When the (11-20) facet of LaAuZnAs2 (space group P3m1, no. 156) (6.5 Å slab) is calculated with HSE, the valence band maximum below the vacuum level is 4.31 eV. We ran r²SCAN on the (100) facet of La2FeAlO6 (space group I4/m, no. 87) (8.1 Å slab) (remark: not the ground state) and found that its valence band maximum below the vacuum level is 5.31 eV.